Hf4Ni3PdTi4 in Pm, No. 6 by HSE06 -> computed band gap 0.00 eV
PtTe5 in P2/m, No. 10, (100) surface plane, slab thickness = 15.3 Å by LDA -> computed band gap 0.00 eV
La5NiTe2 in Pbam, (010) surface, 12.5 Å film by HSE06 -> computed band gap 0.00 eV
C2InSSc4 in P-6m2, No. 187, (11-20) surface plane, slab thickness = 5.0 Å by HSE06 -> computed band gap 0.00 eV